Computed values

At the r2SCAN+SOC level, CuTi4Sc (P4/mmm) shows an average volume per atom of 17.5 A^3/atom.
At the HSE06 level, BaMg2Sb2 (Fddd) shows a computed band gap of 0.98 eV.
According to AM05, ZrSnCl6 (R-3) has a CBM effective mass of 0.62 mₑ.
According to r2SCAN+D3(BJ), Mo3TiS2Se6 (P3m1) (-3% (0001) biaxial strain) has an average volume per atom of 19.2 A^3/atom.
According to MACE-MPA-0 (machine-learned potential), Ti3W5 (Pm) has a formation energy of 0.08 eV atom⁻¹.
At the r2SCAN+D3(BJ) level, Ba4SbTe2I (I4/mmm) (remark: doubtful) shows a CBM effective mass of 0.35 mₑ.
According to rVV10, 1T-tantalum disulfide ((0001)-plane biaxial strain: +2.4%, cell clamped out of plane) has a DOS within ~0.2 eV of EF of 0.633 states/eV per atom, a mean magnitude of the group velocity on the Fermi surface of 4.456 10⁵ m/s, a strain-induced change in total energy of 13.21 meV/atom and a mean in-plane stress σ∥ (positive = tensile) of 4.095 GPa.
According to PBEsol, In3AsSb2 (Imm2) has a lowest zone-center optical phonon frequency (negative if imaginary) of 39.24 1/cm, a direction-averaged lattice contribution to the thermal conductivity at room temperature of 10.13 W m⁻¹ K⁻¹ and a directionally averaged lattice thermal conductivity at room temperature without isotope scattering of 10.16 W m⁻¹ K⁻¹.